First-principles data

We ran HISS on V_O with added H near the a-ZrO₂/a-Al₂O₃ interface (distance from interface 1 into the amorphous Al₂O₃: 0.1 Å) (remark: one site in one model; the same calculation in HSE06 missed its lab check) and found that its Et − Ev (+1/0), a-ZrO₂ is 5.18 eV.